formula & space group & theory & remark & formation energy [eV/atom] \\
\hline
Ca2CN2H2 & P-3m1 & HSE06 & - & -0.79 \\
HgNa$_4$P$_2$ & #166 & r2SCAN+rVV10 & doubtful: it includes the strain energy of another functional's geometry & -0.45 \\
CrPt$_7$ & #225 & vdW-DF2 & doubtful: it includes the strain energy of another functional's geometry & 0.03 \\
Al$_3$Hf$_3$NiPt$_2$ & #189 & LDA & doubtful: it includes the strain energy of another functional's geometry & -0.92 \\